* C$_2$N$_4$Ti$_3$V$_3$ (No. 12), -2.4% biaxial strain in the (001) plane: GFN1-xTB (tight binding) strain energy 12.39 meV/atom, average in-plane normal stress (+ tensile, − compressive) -10.69 GPa
* berlinite (AlO$_4$P) (No. 152), -0.8% biaxial strain in the (0001) plane: CHGNet 0.3.0+D3(BJ) (machine-learned potential) strain energy 0.195 meV/atom, average in-plane normal stress (+ tensile, − compressive) -0.362 GPa
* 1T-Se$_2$Sn, +6.75% shear strain between [11-20] and [1-100]: PBE+D3(BJ) strain energy 13.72 meV/atom, σ$_{shear}$ 2.556 GPa
* hexagonal Ta5Si3 (P63/mcm), +2% biaxial strain in the (0001) plane, other dimensions held: PET-OMAD-S (machine-learned potential) strain energy 19.16 meV/atom, average in-plane normal stress (+ tensile, − compressive) 9.253 GPa
* Al$_3$AsPSb (No. 156), -2% uniaxial strain along [11-20]: PBE strain energy 3.147 meV/atom, tension-positive uniaxial stress -2.037 GPa
* cubic perovskite SrNbO3 (Pm-3m), -0.75% biaxial strain in the (001) plane: MACE-MPA-0 (machine-learned potential) strain energy 1.837 meV/atom, average in-plane normal stress (+ tensile, − compressive) -2.958 GPa
* rutile O$_2$Sn, +1% biaxial strain in the (001) plane: PBE+D3 strain energy 2.004 meV/atom, average in-plane normal stress (+ tensile, − compressive) 2.500 GPa
* BiISe (No. 62), +0.8% uniaxial strain along [010]: PBE+D3(BJ) strain energy 0.254 meV/atom, tension-positive uniaxial stress 0.321 GPa
* LiSbSe$_2$ (No. 141), -0.75% biaxial strain in the (100) plane: r2SCAN strain energy 0.967 meV/atom, average in-plane normal stress (+ tensile, − compressive) -0.928 GPa
* ordered Hf$_{0.5}$Zr$_{0.5}$N (No. 187), +1.5% biaxial strain in the (0001) plane: PET-MAD-S 1.6 (machine-learned potential) strain energy 8.422 meV/atom, average in-plane normal stress (+ tensile, − compressive) 7.373 GPa
* monoclinic C$_2$Sr, -3% uniaxial strain along [001]: PBE strain energy 0.924 meV/atom, tension-positive uniaxial stress -0.417 GPa
* CoFe$_6$ (No. 12), -0.8% biaxial strain in the (001) plane: PET-OMat-S (machine-learned potential) strain energy 1.435 meV/atom, average in-plane normal stress (+ tensile, − compressive) -2.535 GPa
* hexagonal SeZn, +0.75% biaxial strain in the (0001) plane: Stillinger-Weber (force field) strain energy 0.887 meV/atom, average in-plane normal stress (+ tensile, − compressive) 0.845 GPa
* AsFeSb (No. 31), -0.5% biaxial strain in the (001) plane: PET-OMAD-S (machine-learned potential) strain energy 0.779 meV/atom, average in-plane normal stress (+ tensile, − compressive) -1.482 GPa
* ordered In$_{0.25}$Ga$_{0.25}$Al$_{0.5}$P (No. 156), +1.5% biaxial strain in the (0001) plane: PBEsol strain energy 5.013 meV/atom, average in-plane normal stress (+ tensile, − compressive) 2.486 GPa
* Ba$_2$LaO$_6$Ta (No. 148), +1% biaxial strain in the (0001) plane: PBEsol strain energy 2.154 meV/atom, average in-plane normal stress (+ tensile, − compressive) 2.297 GPa